First-principles data

| compound | system | functional | remark | result |
|---|---|---|---|---|
| amorphous HfF4 | ligand transfer F* + SiHCl(CH3)2 → Cl* + SiHF(CH3)2, which hands Cl to a top Hf atom (originally bonded to 6 F), surface unit cell of 1.39 nm² | transition-state theory on ωB97M-V//r2SCAN+rVV10 | r2SCAN+rVV10 missed its lab check on barriers; one site of one small amorphous model | log10 r (r in s⁻¹ per free site) from the gas phase at 1 Torr, 150 °C 2.1; log10 r (r in s⁻¹ per free site) from the gas phase at 1 Torr, 250 °C 1.7; log10 r (r in s⁻¹ per free site) from the gas phase at 1 Torr, 350 °C 1.5; log10 k (k in s⁻¹) at 150 °C, starting from the adsorbed state 5.0; log10 k (k in s⁻¹) at 250 °C, starting from the adsorbed state 6.4; log10 k (k in s⁻¹) at 350 °C, starting from the adsorbed state 7.4 |
| α-cristobalite SiO2(101) with 4.9 F per nm² | ligand transfer F* + AlCl3 → Cl* + AlFCl2, which hands Cl to a top Si atom (originally bonded to 3 O and 1 F), 1.63 nm² cell | transition-state theory on r2SCAN+rVV10 | this method missed its lab check on barriers; a higher saddle may lie on the way; the products lie above the transition state | log10 r (r in s⁻¹ per free site) from the gas phase at 1 Torr, 150 °C -2.2; log10 r (r in s⁻¹ per free site) from the gas phase at 1 Torr, 250 °C -1.7; log10 r (r in s⁻¹ per free site) from the gas phase at 1 Torr, 350 °C -1.3; log10 k (k in s⁻¹) at 150 °C, starting from the adsorbed state 1.6; log10 k (k in s⁻¹) at 250 °C, starting from the adsorbed state 3.6; log10 k (k in s⁻¹) at 350 °C, starting from the adsorbed state 4.9 |
| 2×1-reconstructed clean Ge(001) | reaction GeH4(g) → GeH3* + H* (dissociative adsorption; GeH3 goes to the P atom and H to the Ge atom) at the two atoms of one dimer (bare Ge and bare P), surface cell area 2.56 nm² | transition-state theory on HSE06-D3(BJ)//r2SCAN+rVV10 | r2SCAN+rVV10 missed its lab check on barriers; its electronic state is in doubt | log10 r (r in s⁻¹ per free site), from the gas phase at 1 Torr and 300 °C 1.5; log10 r (r in s⁻¹ per free site), from the gas phase at 1 Torr and 400 °C 1.7; log10 r (r in s⁻¹ per free site), from the gas phase at 1 Torr and 500 °C 1.8 |
| Si0.5Ge0.5(100), with OH on each dimer's Si and H on its Ge, on alternate sides of the row | etch step (*Ge)(*GeH)(*Si)Si(OH) + HF(g) → (*Ge)(*GeH)(*Si)SiF + H2O(g) (HF replacing OH), at the Si that starts bonded to O at 1.66, Si at 2.36, Ge at 2.40 and Ge at 2.47 Å, whose 1.66 Å bond breaks, 1.22 nm² cell | transition-state theory on HSE06-D3(BJ)//r2SCAN+rVV10 with a ωB97M-V cluster correction | r2SCAN+rVV10 missed its lab check on barriers; one random arrangement of the alloy | log₁₀ of the barrier-crossing rate (s⁻¹ per free site) from the gas phase at 25 °C and 1 Torr -7.3; log₁₀ of the barrier-crossing rate (s⁻¹ per free site) from the gas phase at 250 °C and 1 Torr -3.2; log₁₀ of the barrier-crossing rate (s⁻¹ per free site) from the gas phase at 600 °C and 1 Torr -1.0; log₁₀ of the surface reaction rate constant k (s⁻¹) from the adsorbed state at 25 °C -7.0; log₁₀ of the surface reaction rate constant k (s⁻¹) from the adsorbed state at 250 °C 1.3; log₁₀ of the surface reaction rate constant k (s⁻¹) from the adsorbed state at 600 °C 5.6 |
| clean InP(001)-2×4 with mixed dimers | reaction In(CH3)3(g) → In(CH3)2* + CH3* (dissociative adsorption; In(CH3)2 goes to the P atom and CH3 to the In atom) at the two atoms of one dimer (bare In and bare P), 2.77 nm² cell | transition-state theory on RPBE//r2SCAN+rVV10 | r2SCAN+rVV10 missed its lab check on barriers | log10 r (r in s⁻¹ per free site), from the gas phase at 1 Torr and 400 °C -1.1; log10 r (r in s⁻¹ per free site), from the gas phase at 1 Torr and 550 °C -0.8; log10 r (r in s⁻¹ per free site), from the gas phase at 1 Torr and 700 °C -0.6 |
| Ge(100)-(2×1) with OH-Ge-Ge-H dimers, all oriented the same way along the row | reaction O-H* + BCl3 → O-BCl2* + HCl (first ligand exchange), surface cell area 1.28 nm² | transition-state theory on r2SCAN+rVV10 | this method missed its lab check on barriers | log10 r (r in s⁻¹ per free site), from the gas phase at 1 Torr and 400 °C 4.4; log10 k (s⁻¹) for barrier crossing from the adsorbed state, 100 °C 0.5; log10 k (s⁻¹) for barrier crossing from the adsorbed state, 200 °C 3.3; log10 k (s⁻¹) for barrier crossing from the adsorbed state, 300 °C 5.1; log10 k (s⁻¹) for barrier crossing from the adsorbed state, 400 °C 6.3 |
| Si(111) with a full layer of F, one on each top Si atom | etch step ClF(g) → Cl (on the site's own Si) + F (on the site's own Si), with the surface's Si-Si (the named bond) and Si-F parted (the first reaction of ClF near the Si-Si back bond of (*Si)3SiF), surface unit cell of 1.15 nm² | transition-state theory on HSE06-D3(BJ)//r2SCAN+rVV10 | r2SCAN+rVV10 missed its lab check on barriers; another bond may react more easily | log10 r (r in s⁻¹ per free site) from the gas phase at 1 Torr, 25 °C -10.4; log10 r (r in s⁻¹ per free site) from the gas phase at 1 Torr, 250 °C -4.6; log10 r (r in s⁻¹ per free site) from the gas phase at 1 Torr, 600 °C -1.3 |
| otherwise H-terminated 4H-SiC(000-1) with bilayer steps | reaction C2H4(g) → C2H4* (addition to dangling bonds; one C atom bonds to each site) at an atom of a step's edge and a top atom bonded to it (bare Si and bare C), surface cell area 2.62 nm² | transition-state theory on RPBE//r2SCAN+rVV10 | r2SCAN+rVV10 missed its lab check on barriers | log10 r (r in s⁻¹ per free site), from the gas phase at 1 Torr and 1100 °C 0.0; log10 r (r in s⁻¹ per free site), from the gas phase at 1 Torr and 1350 °C 0.4; log10 r (r in s⁻¹ per free site), from the gas phase at 1 Torr and 1600 °C 0.7 |
| H-covered GaN(000-1) | reaction Ga(CH3)3(g) + H* → Ga(CH3)2* + CH4(g) (exchange with a surface group; the molecule's C atom bonds to the surface group's H atom, and the rest of the molecule stays on the surface) at a surface N atom, H on three top atoms in four, 1.05 nm² cell | transition-state theory on r2SCAN+rVV10 | not checked against measurements | log10 r (r in s⁻¹ per free site), from the gas phase at 1 Torr and 700 °C 1.6; log10 r (r in s⁻¹ per free site), from the gas phase at 1 Torr and 900 °C 1.4; log10 r (r in s⁻¹ per free site), from the gas phase at 1 Torr and 1100 °C 1.3; log10 k (s⁻¹) for barrier crossing from the adsorbed state, 700 °C 6.9; log10 k (s⁻¹) for barrier crossing from the adsorbed state, 900 °C 8.1; log10 k (s⁻¹) for barrier crossing from the adsorbed state, 1100 °C 9.0 |
| clean Ge0.875Sn0.125(001)-2×1, strained to the lattice of Ge (−1.9%) | reaction SiH2Cl2(g) → SiHCl2* + H* (dissociative adsorption) at the two atoms of one dimer (bare Ge and bare Ge), 2.56 nm² cell | transition-state theory on RPBE//r2SCAN+rVV10 | r2SCAN+rVV10 missed its lab check on barriers; one random arrangement of the alloy | log10 r (r in s⁻¹ per free site), from the gas phase at 1 Torr and 300 °C -6.0; log10 r (r in s⁻¹ per free site), from the gas phase at 1 Torr and 400 °C -4.9; log10 r (r in s⁻¹ per free site), from the gas phase at 1 Torr and 500 °C -4.1 |
| ScF3(100) surface at its five-coordinated site | ligand transfer F* + SiCl2(CH3)2 → Cl* + SiFCl(CH3)2, which hands Cl to a top Sc atom (originally bonded to 5 F), surface unit cell of 1.62 nm² | transition-state theory on RPBE//r2SCAN+rVV10 | r2SCAN+rVV10 missed its lab check on barriers | log10 r (r in s⁻¹ per free site) from the gas phase at 1 Torr, 150 °C -16.0; log10 r (r in s⁻¹ per free site) from the gas phase at 1 Torr, 250 °C -13.2; log10 r (r in s⁻¹ per free site) from the gas phase at 1 Torr, 350 °C -11.3 |
| β-Si3N4(0001) with 6.0 NH2 and 6.0 NH per nm² | etch step (*N)2(*NH)SiF + H2O(g) → (*N)2SiF(OH)···*NH2 (H2O adding across the Si-N back bond (to *NH); biaxially strained by -2%), 1.44 nm² cell | transition-state theory on RPBE//r2SCAN+rVV10 | r2SCAN+rVV10 missed its lab check on barriers | log₁₀ of the barrier-crossing rate (s⁻¹ per free site) from the gas phase at 25 °C and 1 Torr -33.3; log₁₀ of the barrier-crossing rate (s⁻¹ per free site) from the gas phase at 250 °C and 1 Torr -18.4; log₁₀ of the barrier-crossing rate (s⁻¹ per free site) from the gas phase at 600 °C and 1 Torr -10.3; log₁₀ of the surface reaction rate constant k (s⁻¹) from the adsorbed state at 25 °C -25.4 |